Computed values

Crystal & Symmetry & Theory & Formation energy from the elements [eV per atom] \\
\hline
LaAuSi (lanthanum gold silicide) & P2$_1$3 & r2SCAN meta-GGA & -0.9 \\